crystal & space group & method & result \\
\hline
rhombohedral Ba3W2O9 & R-3c & r²SCAN+rVV10 & Wulff shape elongation 1; Wulff shape flatness 1.32; surface area fraction of the dominant form on the equilibrium crystal shape 67 %; weighted surface energy of the Wulff shape 0.68 J/m^2; nanoparticle formation energy (size 5 nm) -2.895 eV/atom; ECS sphericity 0.89 \\
monoclinic AgCdInPo3 & Cm & r²SCAN+rVV10 & B_0 38 GPa \\